Calculated properties

Formula	Symmetry	Theory	Shear modulus of elasticity [GPa]	Elastic modulus (E) [GPa]
orthorhombic Mo4TaTi	Cmmm	r2SCAN meta-GGA	106	275
rhombohedral Os3Ce2Si	R-3m	r2SCAN meta-GGA	20	59
monoclinic SnZn3PN5	P21	r2SCAN+rVV10	88	226
tetragonal TiSc2N3	P4/nmm	r2SCAN meta-GGA	181	432
orthorhombic Os2Mn	Cmcm	r2SCAN meta-GGA	165	413
orthorhombic Rh4Mg4ScLu	Cmmm	r2SCAN meta-GGA	50	126
monoclinic Ni2Li2NaO4	C2/m	r2SCAN meta-GGA	44	110
rhombohedral W6TeBr3Cl7	R32	r2SCAN+rVV10	10	25
Rb2ZnH4	Pnma	r2SCAN meta-GGA	11	28
hexagonal AuTa3C2	P63/mmc	DFT (PBEsol)	111	291
tetragonal BiAl4Sb3	I-42m	r2SCAN+rVV10	31	77
tetragonal Nb5Te4	I4/m	r2SCAN meta-GGA	42	107